Simulation summary

Within DFT-r2SCAN, CuLi2As (No. 194) is found to have a ΔHf of -0.59 eV per atom. Within DFT-HSE06, Sr2RuBO6 (Fm-3m) (remark: not the ground state) is found to have a ΔHf of -1.74 eV per atom. Within DFT (LDA), Ti2ScMgN (No. 123) is found to have a ΔHf of -0.91 eV per atom. post-aragonite SrCO3 was studied in optB88-vdW (remark: doubtful: it includes the strain energy of another functional's geometry), where its ΔHf equals -2.54 eV per atom. As measured, SrCO3 (Pnma) has a formation enthalpy of -1220.1 kJ/mol (298 K). Within SevenNet-l3i5 (machine-learned potential), TiGeSi (No. 22) is found to have a ΔHf of -0.49 eV per atom. Within DFT-HSE06, Mo3AsP2 (No. 155) (remark: doubtful: it includes the strain energy of another functional's geometry) is found to have a ΔHf of -0.58 eV per atom. Ba3Ca (Fm-3m) was studied in DFT-r2SCAN, where its ΔHf equals 0.02 eV per atom. CuAg2Mg (No. 139) was studied in DFT (LDA), where its ΔHf equals -0.11 eV per atom.